According to BLYP, Pb4AsI5 in C2/m, No. 12 has a lowest zone-center optical phonon frequency (negative if imaginary) of -37.09 1/cm.
At the SG4 level, the (110) Ba2Ir3O8 surface in C2/m, No. 12 (16.7 Å thick layer) shows a WF of 3.28 eV.
At the HSE06+D3 level, MgSn3Zn2O6 in Pmm2, No. 25 (remark: doubtful: a label or description may not fit the structure that was computed) shows an a-axis lattice constant of 3.419 angstrom, a b-axis lattice constant of 11.08 angstrom and a lattice constant c of 4.711 angstrom.
At the vdW-DF2 level, the (110) surface of BaGa2Al4 in Cmmm (8.6 Å film) (remark: doubtful: it includes the strain energy of another functional's geometry) shows a specific surface energy of 0.49 J m-2.
At the PET-OMAD-S (machine-learned potential) level, TiAuZnGa in P-1, No. 2 shows a shear modulus (VRH average) of 46.69 GPa, a Young's modulus (Voigt–Reuss–Hill average) of 124.3 GPa, a νH of 0.332, a longitudinal wave velocity of the polycrystalline aggregate of 4.249 km s⁻¹, an aggregate shear-wave velocity VS of 2.133 km s⁻¹ and a Debye temperature ΘD from the average sound velocity of 286.4 K.
At the r2SCAN+D3(BJ) level, Hf2TaSe3Te3 in Cm shows a DOS within ~0.4 eV of EF of 0.371 states/eV per atom.
At the GAM level, LaPtAuAl2 in P4/nmm shows a DOS within ~0.2 eV of EF of 0.685 states/eV per atom.
According to BEEF-vdW, the (10-10) GdPdSb surface in P6_3mc, No. 186 (15.8 Å thick layer) (remark: doubtful: it includes the strain energy of another functional's geometry) has a specific surface energy of 1.11 J m-2.
As measured, bulk KO3I (P1) has an optical gap of 4.02 eV (single crystal, 298 K, optical absorption edge). According to HSE06@PBE, the (010) surface of KO3I in P21/m (12.7 Å film) has a theoretical band gap of 4.65 eV.
At the AM05 level, the neutral V_H defect in SrAsH in R3m, No. 160 (48-atom cell, μi = μi(pure element)) (remark: doubtful: it includes the strain energy of another functional's geometry) shows a defect formation enthalpy ΔHf of 0.61 eV.
According to r2SCAN+rVV10, rock-salt HgS in Fm-3m has a DOS within ~0.4 eV of EF of 0.379 states/eV per atom.
At the r2SCAN+SOC level, a neutral Sc interstitial in Sc4AuGa3 in Pmm2 (32-atom cell, from the pure elements) (remark: doubtful: it includes the strain energy of another functional's geometry) shows a defect formation enthalpy ΔHf of 3.12 eV.
According to r²SCAN, the (001) YbPtGe surface in Pnma, No. 62 (11.2 Å thick layer) has a WF of 2.92 eV.
At the HISS level, the (110) Ag9Cu surface in P4/m, No. 83 (13.5 Å thick layer) shows a theoretical band gap of 0.00 eV.
According to r2SCAN+D4, the (110) Mg2Zn3Al2 surface in C2/m, No. 12 (11.1 Å thick layer) has a specific surface energy of 1.01 J m-2.
According to MACE-MPA-0 (machine-learned potential), Pt2NiCuAl6 in P3m1, No. 156 has a lowest zone-center optical phonon frequency (negative if imaginary) of 69.14 1/cm.